First-principles data

VGaO3 [Cmcm], (010) surface, 6.0 Å film by PBEsol+DMFT (remark: not the ground state) → maximum long-time d-shell magnetic moment in the paramagnetic phase 1.944 Bohr magnetons, largest instantaneous d-shell magnetic moment 2.126 Bohr magnetons
TiNi$_3$Si$_4$ [Pmc2$_1$], Sb replacing Si (SbSi) (site 3 of 4), 6.25% Sb substitution by PBEsol+DMFT → maximum long-time d-shell magnetic moment in the paramagnetic phase 0.150 Bohr magnetons, largest instantaneous d-shell magnetic moment 1.608 Bohr magnetons
La4CoBiSb [Amm2] by PBEsol+DMFT → maximum long-time d-shell magnetic moment in the paramagnetic phase 0.063 Bohr magnetons, largest instantaneous d-shell magnetic moment 1.377 Bohr magnetons, quasiparticle mass enhancement 1.037
Co21B6Ge2 [Fm-3m], Pt substituting for Co (next to 12 Co), 1 in 21 by PBEsol+DMFT → maximum long-time d-shell magnetic moment in the paramagnetic phase 0.464 Bohr magnetons, largest instantaneous d-shell magnetic moment 1.508 Bohr magnetons
LiLa$_2$FeO$_6$ [R$\bar{3}$], S replacing O (SO), 16.7% S substitution by PBEsol+DMFT (remark: not the ground state) → maximum long-time d-shell magnetic moment in the paramagnetic phase 3.088 Bohr magnetons, largest instantaneous d-shell magnetic moment 3.327 Bohr magnetons
Sr$_3$VSi$_2$O$_8$ [P$\bar{3}$m1], As replacing Si (As$_{\mathrm{Si}}$), 1/6 substitution by PBEsol+DMFT → maximum long-time d-shell magnetic moment in the paramagnetic phase 2.769 Bohr magnetons, largest instantaneous d-shell magnetic moment 2.885 Bohr magnetons
RhMnSe$_4$ [P$\bar{1}$] by PBEsol+DMFT → maximum long-time d-shell magnetic moment in the paramagnetic phase 3.099 Bohr magnetons, largest instantaneous d-shell magnetic moment 3.347 Bohr magnetons
TiMnIrSn [F-43m], neutral Sn-on-Mn antisite, 32-atom cell by PBEsol+DMFT → maximum long-time d-shell magnetic moment in the paramagnetic phase 0.870 Bohr magnetons, largest instantaneous d-shell magnetic moment 2.025 Bohr magnetons
NbW4 [C2/m] by PBEsol+DMFT → maximum long-time d-shell magnetic moment in the paramagnetic phase 0.041 Bohr magnetons, largest instantaneous d-shell magnetic moment 1.698 Bohr magnetons, quasiparticle mass enhancement 1.016
Cs$_2$Rh$_2$NiS$_4$ [Fmmm] by PBEsol+DMFT → maximum long-time d-shell magnetic moment in the paramagnetic phase 0.284 Bohr magnetons, largest instantaneous d-shell magnetic moment 1.225 Bohr magnetons, quasiparticle mass enhancement 1.323
zirconium germanate [C2/c], Fe replacing Zr (FeZr), 1/4 substitution by PBEsol+DMFT → maximum long-time d-shell magnetic moment in the paramagnetic phase 4.062 Bohr magnetons, largest instantaneous d-shell magnetic moment 4.164 Bohr magnetons
ZrVI6 [P-31m], Te substituting for I, 1 in 18 by PBEsol+DMFT (remark: not the ground state) → maximum long-time d-shell magnetic moment in the paramagnetic phase 3.027 Bohr magnetons, largest instantaneous d-shell magnetic moment 3.178 Bohr magnetons
VIrAl$_2$ [Fm$\bar{3}$m] by PBEsol+DMFT → maximum long-time d-shell magnetic moment in the paramagnetic phase 2.696 Bohr magnetons, largest instantaneous d-shell magnetic moment 3.024 Bohr magnetons
Fe$_2$Ga$_2$S$_5$ [P$\bar{3}$m1] by PBEsol+DMFT (remark: not the ground state) → maximum long-time d-shell magnetic moment in the paramagnetic phase 3.761 Bohr magnetons, largest instantaneous d-shell magnetic moment 3.798 Bohr magnetons
MnRuCoGa [F$\bar{4}$3m], neutral Co antisite on the Mn site (CoMn), cell size N$_{atoms}$ = 32 by PBEsol+DMFT → maximum long-time d-shell magnetic moment in the paramagnetic phase 3.199 Bohr magnetons, largest instantaneous d-shell magnetic moment 3.442 Bohr magnetons
L12-ordered CoPt$_3$ by PBEsol+DMFT → maximum long-time d-shell magnetic moment in the paramagnetic phase 1.677 Bohr magnetons, largest instantaneous d-shell magnetic moment 1.952 Bohr magnetons
rubidium nickel indium chloride (RbNiInCl6) [#149], neutral Rb(i), 27-atom cell by PBEsol+DMFT → maximum long-time d-shell magnetic moment in the paramagnetic phase 1.907 Bohr magnetons, largest instantaneous d-shell magnetic moment 1.935 Bohr magnetons
WCo$_4$Al [P$\bar{3}$m1], Mn replacing Co (MnCo) (site 2 of 3), 1/24 substitution by PBEsol+DMFT → maximum long-time d-shell magnetic moment in the paramagnetic phase 0.665 Bohr magnetons, largest instantaneous d-shell magnetic moment 2.093 Bohr magnetons
CuAu-type NiPt, Na replacing Ni (NaNi), 1/16 substitution by PBEsol+DMFT → maximum long-time d-shell magnetic moment in the paramagnetic phase 0.419 Bohr magnetons, largest instantaneous d-shell magnetic moment 1.068 Bohr magnetons
FGT [P6$_3$/mmc], neutral vacant Te site (VTe), cell size N$_{atoms}$ = 36 by PBEsol+DMFT → maximum long-time d-shell magnetic moment in the paramagnetic phase 2.189 Bohr magnetons, largest instantaneous d-shell magnetic moment 2.524 Bohr magnetons
Rb$_4$CuSi$_2$O$_7$ [P$\bar{1}$], N replacing O (NO) (site 3 of 4), 1/14 substitution by PBEsol+DMFT → maximum long-time d-shell magnetic moment in the paramagnetic phase 0.826 Bohr magnetons, largest instantaneous d-shell magnetic moment 0.927 Bohr magnetons
FeCo$_3$Ni$_3$ [P6$_3$/m] by PBEsol+DMFT → maximum long-time d-shell magnetic moment in the paramagnetic phase 2.369 Bohr magnetons, largest instantaneous d-shell magnetic moment 2.664 Bohr magnetons
LiNi$_2$P$_2$ [I4/mmm], Cd replacing Li (CdLi), 1/5 substitution by PBEsol+DMFT → maximum long-time d-shell magnetic moment in the paramagnetic phase 0.058 Bohr magnetons, largest instantaneous d-shell magnetic moment 0.987 Bohr magnetons
VNi2Ga [I4/mmm] by PBEsol+DMFT → maximum long-time d-shell magnetic moment in the paramagnetic phase 0.413 Bohr magnetons, largest instantaneous d-shell magnetic moment 1.917 Bohr magnetons, quasiparticle mass enhancement 1.450
Sn2Cr3Se8 [C2/m], neutral Cr vacancy (site 1 of 2), 26-atom cell by PBEsol+DMFT → maximum long-time d-shell magnetic moment in the paramagnetic phase 3.311 Bohr magnetons, largest instantaneous d-shell magnetic moment 3.528 Bohr magnetons
CoCu5 [Pm] by PBEsol+DMFT → maximum long-time d-shell magnetic moment in the paramagnetic phase 1.061 Bohr magnetons, largest instantaneous d-shell magnetic moment 1.633 Bohr magnetons, quasiparticle mass enhancement 2.544
Nb$_3$VTe$_8$ [R$\bar{3}$m], nanosheet, 3 monolayers by PBEsol+DMFT (remark: not the ground state) → maximum long-time d-shell magnetic moment in the paramagnetic phase 2.004 Bohr magnetons, largest instantaneous d-shell magnetic moment 2.558 Bohr magnetons
Mn$_2$Fe$_3$ [P4/mmm], Cr replacing Mn (CrMn) (site 1 of 2), 12.5% Cr substitution by PBEsol+DMFT → maximum long-time d-shell magnetic moment in the paramagnetic phase 2.998 Bohr magnetons, largest instantaneous d-shell magnetic moment 3.342 Bohr magnetons
Y$_2$CoAl$_4$Ge$_2$, (001)-oriented slab, film thickness ~10 Å, plane indexed on the ordered lattice, Sc replacing the outermost Y atoms by PBEsol+DMFT → maximum long-time d-shell magnetic moment in the paramagnetic phase 0.060 Bohr magnetons, largest instantaneous d-shell magnetic moment 1.305 Bohr magnetons, quasiparticle mass enhancement 1.035
vanadyl molybdate [P4/n], In replacing vanadium (In$_{\mathrm{V}}$), 1/4 substitution by PBEsol+DMFT → maximum long-time d-shell magnetic moment in the paramagnetic phase 0.966 Bohr magnetons, largest instantaneous d-shell magnetic moment 1.631 Bohr magnetons
Co$_4$B$_3$ [C2/c] by PBEsol+DMFT → maximum long-time d-shell magnetic moment in the paramagnetic phase 0.301 Bohr magnetons, largest instantaneous d-shell magnetic moment 1.464 Bohr magnetons
Cr3GaC2 [P63/mmc], neutral Cr vacancy (6-fold site), 48-atom cell by PBEsol+DMFT → maximum long-time d-shell magnetic moment in the paramagnetic phase 0.828 Bohr magnetons, largest instantaneous d-shell magnetic moment 2.086 Bohr magnetons